We ran GGA-PBEsol on intermetallic Zr₂FeCu₃ (R-3m, #166) (remark: doubtful) and found that its ρ_calc is 8.399 g/cc, its average distance from each atom to its closest neighbor is 2.583 Å, its unit cell dimension a is 4.867 Å, its cell parameter along the c axis is 12.40 Å and its average distance from the Cu site to its 12 nearest neighbors is 2.681 Å.

We ran PET-OMat-S (machine-learned potential) on PbSn4Se5 (I4/mmm) (remark: without LO-TO splitting) and found that its highest optical phonon frequency at Γ is 140 cm^-1.